{"formula": "wurtzite GaN", "sg": "P63mc", "case": "B on Ga's site next to a vacancy of Ga, charge -2, spin 1/2, about C1 symmetry, nucleus: Ga with 4 N at 1.94 to 2.00 Å, 3.25 Å from the atom with the most spin", "xc": "PBEsol on HSE06 geometries", "remark": "the isotropic part lacks core polarization", "A_iso(⁶⁹Ga) [MHz]": -8.53, "Ga-69 dipolar hyperfine constant A_dip (A∥ = A_iso + 2A_dip) [MHz]": 0.50}